Rb6HgSe4 (P63mc): theory against experiment

Density
- calculated, r²SCAN+rVV10: 4.23 g/cm³
- experiment: 4.19 g/cm³ (hexagonal, directly measured density)
- experiment: 4.192 g/cm³ (hexagonal, X-ray density)